Relaxed structures from a DFT study of vanadium (V, which isn't a vacancy) on C's site in C (Fd-3m)

They can include metastable forms and reference structures, such as a clean host or a free molecule. Learned potentials proposed many of the starting structures, and made any amorphous part.

A periodic cell (C215V, charge -1, net moment 2 μB), relaxed in HSE06:
216
Lattice="0 0 10.6793 0 -10.6793 0 10.6793 0 0" pbc="T T T"
C 4.164 -6.834 0.286
C 2.066 -4.736 0.286
C 0.441 -10.237 0.445
C 4.007 -10.238 0.443
C 7.572 -10.242 0.445
C 2.227 -8.461 0.447
C 5.817 -8.487 0.447
C 9.342 -8.458 0.445
C 0.439 -6.673 0.447
C 7.568 -6.676 0.443
C 5.791 -4.897 0.447
C 9.341 -4.893 0.443
C 0.413 -3.082 0.447
C 4.003 -3.108 0.447
C 7.567 -3.111 0.445
C 2.223 -1.332 0.443
C 5.789 -1.332 0.445
C 9.337 -1.327 0.445
C 6.692 -9.361 1.332
C 10.217 -9.362 1.338
C 3.115 -9.348 1.335
C 4.932 -7.602 1.313
C 8.455 -7.566 1.335
V 3.115 -5.785 1.335
C 6.678 -5.785 1.335
C 10.231 -5.785 1.335
C 1.298 -3.968 1.313
C 8.455 -4.003 1.335
C 3.115 -2.222 1.335
C 6.692 -2.208 1.338
C 10.217 -2.208 1.332
C 1.333 -0.445 1.335
C 4.897 -0.445 1.335
C 8.455 -0.445 1.335
C 1.298 -7.602 1.357
C 4.932 -3.968 1.357
C 2.223 -10.238 2.227
C 5.789 -10.237 2.225
C 9.337 -10.242 2.225
C 0.413 -8.487 2.223
C 4.003 -8.461 2.223
C 7.567 -8.458 2.225
C 5.791 -6.673 2.223
C 9.341 -6.676 2.227
C 0.439 -4.897 2.223
C 7.568 -4.893 2.227
C 2.227 -3.108 2.223
C 5.817 -3.082 2.223
C 9.342 -3.111 2.225
C 0.441 -1.332 2.225
C 4.007 -1.332 2.227
C 7.572 -1.327 2.225
C 2.066 -6.834 2.384
C 4.164 -4.736 2.384
C 1.329 -9.357 3.121
C 4.894 -9.346 3.114
C 8.453 -9.347 3.117
C 6.676 -7.564 3.114
C 10.222 -7.571 3.121
C 8.455 -5.785 3.117
C 6.687 -3.998 3.121
C 10.233 -4.005 3.114
C 1.336 -2.223 3.114
C 4.901 -2.212 3.121
C 8.456 -2.222 3.117
C 3.115 -0.445 3.117
C 6.677 -0.443 3.117
C 10.232 -0.447 3.117
C 3.093 -7.602 3.152
C 1.298 -5.807 3.152
C 4.932 -5.762 3.152
C 3.137 -3.968 3.152
C 0.442 -10.24 4.008
C 4.005 -10.237 4.009
C 7.564 -10.234 4.006
C 2.227 -8.487 4.037
C 5.783 -8.453 4.003
C 9.339 -8.458 4.008
C 0.413 -6.673 4.037
C 4.003 -6.673 4.011
C 7.567 -6.675 4.009
C 2.227 -4.897 4.011
C 5.817 -4.897 4.037
C 9.342 -4.894 4.009
C 0.446 -3.116 4.003
C 4.003 -3.082 4.037
C 7.57 -3.111 4.008
C 2.225 -1.332 4.009
C 5.788 -1.33 4.008
C 9.345 -1.336 4.006
C 3.112 -9.362 4.912
C 6.674 -9.344 4.894
C 10.232 -9.346 4.897
C 1.329 -7.571 4.907
C 4.894 -7.564 4.896
C 8.453 -7.567 4.897
C 3.115 -5.785 4.898
C 6.692 -5.782 4.912
C 10.217 -5.788 4.912
C 1.336 -4.005 4.896
C 4.901 -3.998 4.907
C 8.456 -4.003 4.897
C 3.118 -2.208 4.912
C 6.677 -2.223 4.897
C 10.235 -2.225 4.894
C 1.333 -0.447 4.897
C 4.897 -0.443 4.897
C 8.455 -0.445 4.895
C 2.225 -10.242 5.792
C 5.786 -10.234 5.784
C 9.344 -10.235 5.785
C 0.442 -8.458 5.79
C 4.005 -8.458 5.787
C 7.564 -8.456 5.784
C 2.223 -6.676 5.788
C 5.789 -6.675 5.787
C 9.337 -6.675 5.792
C 0.441 -4.894 5.787
C 4.007 -4.893 5.788
C 7.572 -4.895 5.792
C 2.225 -3.111 5.787
C 5.788 -3.111 5.79
C 9.345 -3.114 5.784
C 0.444 -1.336 5.784
C 4.005 -1.327 5.792
C 7.565 -1.334 5.785
C 1.333 -9.347 6.676
C 4.897 -9.347 6.673
C 8.455 -9.345 6.675
C 3.115 -7.566 6.675
C 6.677 -7.567 6.673
C 10.232 -7.567 6.676
C 1.333 -5.785 6.675
C 4.897 -5.785 6.675
C 8.455 -5.785 6.675
C 3.115 -4.003 6.675
C 6.677 -4.003 6.676
C 10.232 -4.003 6.673
C 1.333 -2.222 6.673
C 4.897 -2.222 6.676
C 8.455 -2.224 6.675
C 3.115 -0.445 6.675
C 6.675 -0.445 6.675
C 10.234 -0.445 6.675
C 0.444 -10.234 7.565
C 4.005 -10.242 7.557
C 7.565 -10.235 7.564
C 2.225 -8.458 7.562
C 5.788 -8.458 7.559
C 9.345 -8.456 7.565
C 0.441 -6.675 7.562
C 4.007 -6.676 7.561
C 7.572 -6.675 7.557
C 2.223 -4.893 7.561
C 5.789 -4.894 7.562
C 9.337 -4.895 7.557
C 0.442 -3.111 7.559
C 4.005 -3.111 7.562
C 7.564 -3.114 7.565
C 2.225 -1.327 7.557
C 5.786 -1.336 7.565
C 9.344 -1.334 7.564
C 3.118 -9.361 8.437
C 4.901 -7.571 8.442
C 6.692 -5.788 8.437
C 10.217 -5.782 8.437
C 1.329 -3.998 8.442
C 3.112 -2.208 8.437
C 6.677 -9.346 8.452
C 10.235 -9.344 8.455
C 1.336 -7.564 8.453
C 8.456 -7.567 8.452
C 3.115 -5.785 8.451
C 4.894 -4.005 8.453
C 8.453 -4.003 8.452
C 6.674 -2.225 8.455
C 10.232 -2.223 8.452
C 1.333 -0.443 8.452
C 4.897 -0.447 8.452
C 8.455 -0.445 8.454
C 2.225 -10.237 9.34
C 5.788 -10.24 9.341
C 9.345 -10.234 9.343
C 0.446 -8.453 9.346
C 4.003 -8.487 9.312
C 7.57 -8.458 9.341
C 2.227 -6.673 9.338
C 5.817 -6.673 9.312
C 9.342 -6.675 9.34
C 0.413 -4.897 9.312
C 4.003 -4.897 9.338
C 7.567 -4.894 9.34
C 2.227 -3.082 9.312
C 5.783 -3.116 9.346
C 9.339 -3.111 9.341
C 0.442 -1.33 9.341
C 4.005 -1.332 9.34
C 7.564 -1.336 9.343
C 4.901 -9.357 10.228
C 1.336 -9.346 10.235
C 8.456 -9.347 10.232
C 3.137 -7.602 10.197
C 6.687 -7.571 10.228
C 10.233 -7.564 10.235
C 1.298 -5.762 10.197
C 4.932 -5.807 10.197
C 8.455 -5.785 10.232
C 3.093 -3.968 10.197
C 6.676 -4.005 10.235
C 10.222 -3.998 10.228
C 1.329 -2.212 10.228
C 4.894 -2.223 10.235
C 8.453 -2.222 10.232
C 3.115 -0.445 10.232
C 6.677 -0.447 10.232
C 10.232 -0.443 10.232

A periodic cell (C215V, charge +1), relaxed in HSE06:
216
Lattice="0 0 10.6793 0 -10.6793 0 10.6793 0 0" pbc="T T T"
C 3.881 -6.55 0.203
C 0.438 -10.241 0.443
C 3.997 -10.25 0.443
C 2.213 -8.461 0.439
C 5.784 -8.454 0.446
C 9.344 -8.455 0.444
C 0.44 -6.675 0.437
C 7.58 -6.667 0.443
C 2.203 -4.873 0.42
C 5.791 -4.883 0.439
C 9.352 -4.889 0.441
C 0.441 -3.11 0.439
C 4.005 -3.11 0.437
C 7.571 -3.108 0.443
C 2.219 -1.342 0.441
C 5.785 -1.335 0.444
C 9.342 -1.333 0.444
C 7.561 -10.231 0.452
C 3.07 -9.411 1.335
C 6.666 -9.335 1.347
C 10.231 -9.349 1.334
C 1.326 -7.574 1.326
C 8.462 -7.564 1.336
C 3.086 -5.756 1.3
C 10.238 -5.784 1.331
C 6.741 -5.74 1.335
C 1.328 -3.998 1.328
C 4.904 -3.996 1.326
C 8.477 -3.986 1.333
C 3.114 -2.228 1.331
C 6.679 -2.222 1.334
C 10.233 -2.224 1.333
C 1.316 -0.467 1.333
C 4.894 -0.452 1.336
C 8.454 -0.444 1.337
V 4.587 -7.257 1.642
C 2.188 -10.279 2.225
C 5.787 -10.25 2.232
C 9.346 -10.239 2.227
C 0.44 -8.463 2.224
C 7.58 -8.457 2.232
C 2.21 -6.688 2.211
C 9.353 -6.674 2.225
C 0.448 -4.895 2.22
C 4.018 -4.88 2.211
C 7.609 -4.858 2.225
C 2.226 -3.118 2.22
C 5.793 -3.11 2.224
C 9.356 -3.107 2.224
C 0.438 -1.346 2.224
C 4.004 -1.344 2.225
C 7.569 -1.336 2.227
C 3.881 -8.697 2.349
C 6.027 -6.55 2.349
C 1.321 -9.362 3.116
C 8.462 -9.349 3.119
C 3.086 -7.599 3.144
C 10.238 -7.568 3.115
C 1.337 -5.787 3.112
C 4.929 -5.756 3.144
C 8.477 -5.778 3.122
C 3.117 -4.007 3.112
C 6.692 -3.991 3.116
C 10.242 -4.004 3.114
C 1.334 -2.232 3.114
C 4.898 -2.228 3.115
C 8.461 -2.223 3.116
C 3.108 -0.468 3.122
C 6.679 -0.453 3.119
C 10.232 -0.451 3.116
C 4.894 -9.411 3.16
C 6.741 -7.564 3.16
C 4.005 -10.279 4.042
C 0.439 -10.244 4.009
C 7.568 -10.238 4.007
C 2.203 -8.479 4.026
C 5.791 -8.461 4.016
C 9.352 -8.458 4.01
C 0.448 -6.68 4.004
C 4.018 -6.688 4.02
C 7.609 -6.675 4.042
C 2.23 -4.9 4
C 5.81 -4.873 4.026
C 9.357 -4.892 4.008
C 0.449 -3.118 4.004
C 4.01 -3.118 4.004
C 7.574 -3.109 4.009
C 2.222 -1.348 4.008
C 5.788 -1.342 4.01
C 9.346 -1.336 4.007
C 3.114 -9.362 4.908
C 6.68 -9.35 4.902
C 10.234 -9.35 4.898
C 1.328 -7.572 4.901
C 4.904 -7.574 4.904
C 8.477 -7.566 4.914
C 3.117 -5.787 4.893
C 6.692 -5.783 4.908
C 10.242 -5.785 4.896
C 1.338 -4.008 4.892
C 4.902 -3.998 4.901
C 8.462 -4.003 4.896
C 3.116 -2.232 4.896
C 6.68 -2.225 4.898
C 10.237 -2.227 4.895
C 1.333 -0.453 4.896
C 4.896 -0.467 4.914
C 8.456 -0.447 4.898
C 2.221 -10.244 5.791
C 5.787 -10.241 5.791
C 9.344 -10.237 5.788
C 0.441 -8.46 5.789
C 4.005 -8.463 5.789
C 7.571 -8.456 5.791
C 2.226 -6.68 5.782
C 5.793 -6.675 5.789
C 9.356 -6.676 5.792
C 0.449 -4.896 5.781
C 4.01 -4.895 5.782
C 7.574 -4.89 5.791
C 2.226 -3.118 5.781
C 5.79 -3.11 5.789
C 9.348 -3.114 5.785
C 0.444 -1.338 5.785
C 4.006 -1.346 5.792
C 7.567 -1.334 5.788
C 1.331 -9.35 6.675
C 4.896 -9.349 6.678
C 8.454 -9.347 6.68
C 3.114 -7.568 6.671
C 6.679 -7.566 6.678
C 10.233 -7.566 6.676
C 1.334 -5.785 6.667
C 4.898 -5.784 6.671
C 8.461 -5.784 6.677
C 3.116 -4.004 6.667
C 6.68 -4.001 6.675
C 10.237 -4.005 6.672
C 1.335 -2.227 6.672
C 4.896 -2.224 6.676
C 8.457 -2.224 6.676
C 3.114 -0.451 6.677
C 6.677 -0.445 6.68
C 10.233 -0.447 6.676
C 0.441 -10.237 7.565
C 4.003 -10.239 7.563
C 7.563 -10.233 7.57
C 2.219 -8.458 7.557
C 5.785 -8.455 7.565
C 9.342 -8.455 7.567
C 0.438 -6.676 7.553
C 4.004 -6.674 7.556
C 7.569 -6.673 7.563
C 2.222 -4.892 7.552
C 5.788 -4.889 7.557
C 9.346 -4.893 7.563
C 0.444 -3.114 7.561
C 4.006 -3.107 7.553
C 7.567 -3.111 7.565
C 2.223 -1.336 7.563
C 5.785 -1.333 7.567
C 9.343 -1.334 7.566
C 3.111 -9.349 8.447
C 1.316 -7.566 8.432
C 4.894 -7.564 8.447
C 3.108 -5.778 8.432
C 6.679 -5.781 8.447
C 10.232 -5.784 8.448
C 1.333 -4.003 8.447
C 4.896 -3.986 8.432
C 3.114 -2.223 8.448
C 6.671 -9.341 8.46
C 10.229 -9.347 8.455
C 8.454 -7.563 8.455
C 8.456 -4.001 8.453
C 6.677 -2.22 8.455
C 10.233 -2.224 8.452
C 1.332 -0.447 8.453
C 4.893 -0.444 8.455
C 8.452 -0.443 8.457
C 2.222 -10.238 9.341
C 5.778 -10.231 9.348
C 9.339 -10.233 9.346
C 0.438 -8.456 9.338
C 3.997 -8.457 9.329
C 7.561 -8.448 9.348
C 2.188 -6.675 9.3
C 5.787 -6.667 9.329
C 9.346 -6.673 9.34
C 0.439 -4.89 9.335
C 4.005 -4.858 9.3
C 7.568 -4.892 9.341
C 2.221 -3.109 9.335
C 5.787 -3.108 9.338
C 9.344 -3.111 9.342
C 0.441 -1.334 9.342
C 4.003 -1.336 9.34
C 7.563 -1.33 9.346
C 1.328 -9.35 10.229
C 4.883 -9.335 10.243
C 8.449 -9.341 10.238
C 3.07 -7.564 10.168
C 6.666 -7.552 10.243
C 10.231 -7.566 10.23
C 1.321 -5.783 10.216
C 8.462 -5.781 10.23
C 4.895 -5.74 10.168
C 3.114 -3.991 10.216
C 6.68 -3.998 10.229
C 10.234 -4.001 10.229
C 1.331 -2.225 10.229
C 4.896 -2.222 10.23
C 8.454 -2.22 10.232
C 3.111 -0.453 10.23
C 6.671 -0.439 10.238
C 10.229 -0.445 10.232

A periodic cell (C215V, net moment 1 μB), relaxed in HSE06:
216
Lattice="0 0 10.6793 0 -10.6793 0 10.6793 0 0" pbc="T T T"
C 5.947 -8.601 0.298
C 3.841 -6.528 0.298
C 7.598 -10.265 0.444
C 0.44 -10.239 0.444
C 4.003 -10.242 0.448
C 2.208 -8.455 0.444
C 9.349 -8.457 0.442
C 0.439 -6.672 0.442
C 7.581 -6.673 0.444
C 2.19 -4.863 0.444
C 5.785 -4.887 0.448
C 9.348 -4.889 0.444
C 0.438 -3.107 0.444
C 4.002 -3.111 0.443
C 7.568 -3.111 0.444
C 2.221 -1.338 0.444
C 5.786 -1.338 0.443
C 9.351 -1.342 0.444
C 3.069 -9.382 1.35
C 6.719 -9.382 1.319
C 10.234 -9.347 1.334
C 1.325 -7.564 1.334
V 4.894 -7.564 1.334
C 8.464 -7.564 1.334
C 10.234 -5.781 1.334
C 3.069 -5.746 1.319
C 6.719 -5.746 1.35
C 1.318 -3.988 1.333
C 4.894 -4 1.334
C 8.471 -3.988 1.336
C 3.113 -2.224 1.334
C 6.676 -2.224 1.334
C 10.234 -2.224 1.334
C 1.318 -0.461 1.336
C 8.471 -0.461 1.333
C 4.894 -0.449 1.334
C 2.19 -10.265 2.225
C 5.785 -10.242 2.221
C 9.348 -10.239 2.225
C 0.439 -8.457 2.227
C 7.581 -8.455 2.225
C 2.208 -6.673 2.225
C 9.349 -6.672 2.227
C 0.44 -4.889 2.225
C 4.003 -4.887 2.221
C 7.598 -4.863 2.225
C 2.221 -3.111 2.225
C 5.786 -3.111 2.226
C 9.351 -3.107 2.225
C 0.438 -1.342 2.225
C 4.002 -1.338 2.226
C 7.568 -1.338 2.225
C 3.841 -8.6 2.371
C 5.947 -6.528 2.371
C 1.32 -9.351 3.121
C 4.881 -9.373 3.143
C 8.46 -9.346 3.116
C 10.234 -7.564 3.117
C 1.329 -5.782 3.116
C 4.908 -5.755 3.143
C 8.469 -5.777 3.121
C 3.113 -4.002 3.115
C 6.681 -3.993 3.119
C 10.235 -4.001 3.117
C 1.332 -2.226 3.116
C 4.894 -2.224 3.116
C 8.456 -2.223 3.116
C 3.108 -0.456 3.119
C 6.675 -0.447 3.115
C 10.233 -0.448 3.117
C 3.069 -7.58 3.153
C 6.719 -7.549 3.153
C 4.004 -10.26 4.03
C 0.439 -10.238 4.009
C 7.564 -10.234 4.004
C 2.19 -8.454 4.036
C 5.785 -8.451 4.012
C 9.348 -8.455 4.009
C 0.44 -6.673 4.009
C 4.003 -6.678 4.012
C 7.598 -6.674 4.036
C 2.224 -4.895 4.004
C 5.785 -4.869 4.03
C 9.35 -4.89 4.009
C 0.445 -3.114 4.006
C 4.004 -3.112 4.007
C 7.567 -3.11 4.008
C 2.221 -1.339 4.008
C 5.785 -1.337 4.007
C 9.343 -1.335 4.006
C 3.108 -9.349 4.905
C 6.675 -9.344 4.896
C 10.233 -9.347 4.898
C 1.318 -7.566 4.911
C 4.894 -7.564 4.898
C 8.471 -7.562 4.911
C 3.113 -5.784 4.896
C 6.681 -5.779 4.905
C 10.235 -5.782 4.898
C 1.335 -4.004 4.895
C 4.896 -3.992 4.907
C 8.456 -4.002 4.896
C 3.113 -2.226 4.897
C 6.676 -2.223 4.897
C 10.234 -2.224 4.895
C 4.893 -0.457 4.907
C 1.333 -0.447 4.896
C 8.454 -0.445 4.895
C 2.221 -10.238 5.789
C 5.785 -10.237 5.786
C 9.343 -10.235 5.784
C 0.438 -8.455 5.792
C 4.002 -8.456 5.787
C 7.568 -8.454 5.787
C 2.221 -6.674 5.787
C 5.786 -6.672 5.787
C 9.351 -6.674 5.792
C 0.445 -4.893 5.784
C 4.004 -4.891 5.786
C 7.567 -4.891 5.789
C 2.224 -3.115 5.784
C 5.785 -3.109 5.79
C 9.345 -3.113 5.785
C 0.444 -1.335 5.785
C 4.004 -1.34 5.79
C 7.565 -1.334 5.784
C 1.332 -9.346 6.676
C 4.894 -9.346 6.674
C 8.456 -9.346 6.673
C 3.113 -7.564 6.674
C 6.676 -7.564 6.674
C 10.234 -7.564 6.674
C 1.332 -5.782 6.673
C 4.894 -5.782 6.674
C 8.456 -5.782 6.676
C 3.113 -4.002 6.673
C 6.676 -4.002 6.676
C 10.234 -4.003 6.674
C 1.334 -2.224 6.674
C 4.894 -2.224 6.674
C 8.455 -2.224 6.674
C 3.113 -0.447 6.676
C 6.676 -0.447 6.673
C 10.234 -0.446 6.674
C 0.445 -10.235 7.564
C 4.004 -10.237 7.562
C 7.567 -10.238 7.559
C 2.221 -8.454 7.561
C 5.786 -8.456 7.561
C 9.351 -8.455 7.556
C 0.438 -6.674 7.556
C 4.002 -6.672 7.561
C 7.568 -6.674 7.561
C 2.221 -4.891 7.559
C 5.785 -4.891 7.562
C 9.343 -4.893 7.564
C 0.444 -3.113 7.563
C 4.004 -3.109 7.558
C 7.565 -3.115 7.564
C 2.224 -1.334 7.564
C 5.785 -1.34 7.558
C 9.345 -1.335 7.563
C 6.681 -9.349 8.443
C 1.318 -7.562 8.438
C 4.894 -7.564 8.45
C 8.471 -7.566 8.438
C 3.108 -5.779 8.443
C 4.893 -3.992 8.441
C 4.896 -0.457 8.441
C 3.113 -9.344 8.452
C 10.235 -9.347 8.45
C 6.675 -5.784 8.452
C 10.233 -5.782 8.45
C 1.333 -4.002 8.452
C 8.454 -4.004 8.454
C 3.113 -2.223 8.452
C 6.676 -2.226 8.452
C 10.234 -2.224 8.453
C 1.335 -0.445 8.454
C 8.456 -0.447 8.452
C 5.785 -10.26 9.318
C 2.224 -10.234 9.344
C 9.35 -10.238 9.339
C 0.44 -8.455 9.339
C 4.003 -8.451 9.336
C 7.598 -8.454 9.312
C 2.19 -6.674 9.312
C 5.785 -6.678 9.336
C 9.348 -6.673 9.339
C 0.439 -4.89 9.339
C 4.004 -4.869 9.318
C 7.564 -4.895 9.344
C 2.221 -3.11 9.34
C 5.785 -3.112 9.341
C 9.343 -3.114 9.342
C 0.445 -1.335 9.342
C 4.004 -1.337 9.341
C 7.567 -1.339 9.34
C 4.908 -9.373 10.205
C 8.469 -9.351 10.227
C 1.329 -9.346 10.232
C 6.719 -7.58 10.195
C 10.234 -7.564 10.231
C 3.069 -7.549 10.195
C 1.32 -5.777 10.227
C 4.881 -5.755 10.205
C 8.46 -5.782 10.232
C 3.108 -3.993 10.229
C 6.675 -4.002 10.234
C 10.233 -4.001 10.231
C 1.332 -2.223 10.232
C 4.894 -2.224 10.232
C 8.456 -2.226 10.232
C 6.681 -0.456 10.229
C 3.113 -0.447 10.234
C 10.235 -0.448 10.231

A periodic cell (C215V, net moment 1 μB), relaxed in HSE06:
216
Lattice="0 0 10.6793 0 -10.6793 0 10.6793 0 0" pbc="T T T"
C 4.152 -6.838 0.297
C 2.079 -4.732 0.297
C 0.44 -10.239 0.443
C 4.008 -10.24 0.441
C 7.572 -10.242 0.443
C 2.224 -8.471 0.443
C 5.816 -8.489 0.443
C 9.342 -8.458 0.444
C 0.438 -6.676 0.447
C 7.568 -6.677 0.442
C 5.793 -4.894 0.447
C 9.342 -4.893 0.442
C 0.414 -3.081 0.443
C 4.006 -3.098 0.443
C 7.568 -3.111 0.444
C 2.223 -1.33 0.441
C 5.79 -1.331 0.443
C 9.337 -1.328 0.443
C 3.115 -9.354 1.334
C 6.691 -9.361 1.332
C 10.218 -9.361 1.336
C 1.297 -7.61 1.349
C 4.933 -7.61 1.318
C 8.455 -7.567 1.334
V 3.115 -5.785 1.334
C 6.679 -5.785 1.334
C 10.231 -5.785 1.334
C 1.297 -3.96 1.318
C 4.933 -3.96 1.349
C 8.455 -4.003 1.334
C 3.115 -2.215 1.334
C 6.691 -2.208 1.336
C 10.218 -2.208 1.332
C 1.332 -0.445 1.334
C 4.898 -0.445 1.334
C 8.455 -0.445 1.334
C 2.223 -10.24 2.226
C 5.79 -10.239 2.225
C 9.337 -10.242 2.224
C 0.414 -8.489 2.224
C 4.006 -8.471 2.225
C 7.568 -8.458 2.224
C 5.793 -6.676 2.22
C 9.342 -6.677 2.225
C 0.438 -4.894 2.22
C 7.568 -4.893 2.225
C 2.224 -3.098 2.225
C 5.816 -3.081 2.224
C 9.342 -3.111 2.224
C 0.44 -1.331 2.225
C 4.008 -1.33 2.226
C 7.572 -1.328 2.224
C 2.079 -6.838 2.37
C 4.152 -4.732 2.37
C 1.328 -9.359 3.121
C 4.897 -9.351 3.116
C 8.453 -9.347 3.116
C 6.677 -7.566 3.114
C 10.224 -7.571 3.119
C 1.306 -5.798 3.143
C 4.924 -5.771 3.143
C 8.455 -5.785 3.115
C 6.686 -3.998 3.119
C 10.233 -4.004 3.114
C 1.333 -2.219 3.116
C 4.902 -2.21 3.121
C 8.456 -2.223 3.116
C 3.115 -0.445 3.117
C 6.679 -0.444 3.116
C 10.231 -0.447 3.116
C 3.1 -7.61 3.152
C 3.131 -3.96 3.152
C 0.441 -10.241 4.008
C 4.006 -10.239 4.009
C 7.565 -10.234 4.005
C 2.225 -8.489 4.035
C 5.785 -8.455 4.003
C 9.34 -8.458 4.007
C 0.42 -6.675 4.029
C 4.002 -6.676 4.011
C 7.567 -6.675 4.007
C 2.229 -4.894 4.011
C 5.811 -4.894 4.029
C 9.342 -4.894 4.007
C 0.446 -3.115 4.003
C 4.006 -3.081 4.035
C 7.57 -3.112 4.007
C 2.224 -1.331 4.009
C 5.79 -1.329 4.008
C 9.345 -1.336 4.005
C 3.113 -9.361 4.91
C 6.675 -9.345 4.894
C 10.232 -9.347 4.896
C 1.33 -7.571 4.905
C 4.895 -7.566 4.896
C 8.453 -7.567 4.896
C 3.115 -5.785 4.898
C 6.688 -5.783 4.906
C 10.222 -5.787 4.906
C 1.335 -4.004 4.896
C 4.9 -3.998 4.905
C 8.456 -4.003 4.896
C 3.117 -2.208 4.91
C 6.677 -2.223 4.896
C 10.234 -2.225 4.894
C 1.333 -0.447 4.897
C 4.898 -0.444 4.897
C 8.455 -0.445 4.895
C 2.225 -10.242 5.791
C 5.787 -10.234 5.784
C 9.344 -10.235 5.784
C 0.442 -8.458 5.788
C 4.005 -8.458 5.786
C 7.565 -8.456 5.783
C 2.223 -6.677 5.787
C 5.788 -6.675 5.786
C 9.339 -6.675 5.789
C 0.442 -4.894 5.786
C 4.007 -4.893 5.787
C 7.571 -4.895 5.789
C 2.225 -3.111 5.786
C 5.789 -3.112 5.788
C 9.345 -3.114 5.783
C 0.444 -1.336 5.784
C 4.006 -1.328 5.791
C 7.566 -1.334 5.784
C 1.333 -9.347 6.675
C 4.897 -9.347 6.672
C 8.455 -9.345 6.673
C 3.115 -7.567 6.673
C 6.677 -7.567 6.672
C 10.232 -7.567 6.675
C 1.334 -5.785 6.673
C 4.897 -5.785 6.673
C 8.455 -5.785 6.673
C 3.115 -4.003 6.673
C 6.677 -4.003 6.675
C 10.232 -4.003 6.672
C 1.333 -2.223 6.672
C 4.897 -2.223 6.675
C 8.455 -2.224 6.673
C 3.115 -0.445 6.673
C 6.676 -0.445 6.673
C 10.234 -0.445 6.673
C 0.444 -10.234 7.563
C 4.006 -10.242 7.556
C 7.566 -10.235 7.562
C 2.225 -8.458 7.56
C 5.789 -8.458 7.558
C 9.345 -8.456 7.564
C 0.442 -6.675 7.561
C 4.007 -6.677 7.56
C 7.571 -6.675 7.558
C 2.223 -4.893 7.56
C 5.788 -4.894 7.561
C 9.339 -4.895 7.558
C 0.442 -3.112 7.558
C 4.005 -3.111 7.56
C 7.565 -3.114 7.564
C 2.225 -1.328 7.556
C 5.787 -1.336 7.563
C 9.344 -1.334 7.562
C 3.117 -9.361 8.437
C 4.9 -7.571 8.442
C 3.115 -5.785 8.449
C 6.688 -5.787 8.44
C 10.222 -5.783 8.441
C 1.33 -3.998 8.442
C 3.113 -2.208 8.437
C 1.333 -0.444 8.45
C 4.898 -0.447 8.45
C 6.677 -9.347 8.451
C 10.234 -9.345 8.453
C 1.335 -7.566 8.451
C 8.456 -7.567 8.451
C 4.895 -4.004 8.451
C 8.453 -4.003 8.451
C 6.675 -2.225 8.453
C 10.232 -2.223 8.451
C 8.455 -0.445 8.452
C 2.224 -10.239 9.338
C 5.79 -10.241 9.339
C 9.345 -10.234 9.342
C 0.446 -8.455 9.344
C 4.006 -8.489 9.312
C 7.57 -8.458 9.34
C 2.229 -6.676 9.336
C 5.811 -6.675 9.317
C 9.342 -6.675 9.34
C 0.42 -4.894 9.317
C 4.002 -4.894 9.336
C 7.567 -4.894 9.34
C 2.225 -3.081 9.312
C 5.785 -3.115 9.344
C 9.34 -3.112 9.34
C 0.441 -1.329 9.339
C 4.006 -1.331 9.338
C 7.565 -1.336 9.342
C 1.333 -9.351 10.231
C 4.902 -9.359 10.226
C 8.456 -9.347 10.231
C 3.131 -7.61 10.195
C 6.686 -7.571 10.228
C 10.233 -7.566 10.233
C 1.306 -5.771 10.204
C 4.924 -5.798 10.204
C 8.455 -5.785 10.231
C 3.1 -3.96 10.195
C 6.677 -4.004 10.233
C 10.224 -3.998 10.228
C 1.328 -2.21 10.226
C 4.897 -2.219 10.231
C 8.453 -2.223 10.231
C 3.115 -0.445 10.23
C 6.679 -0.447 10.231
C 10.231 -0.444 10.231
